GGA-PBE predicts that MnCrO4 in Cmmm (-1.5% uniaxial strain along [100]) has an electronic density of states near the Fermi level (within about 0.2 eV) of 0.291 states/eV per atom, a spin polarisation near the Fermi level of -66.01 % and a largest on-site spin moment of 2.386 Bohr magnetons.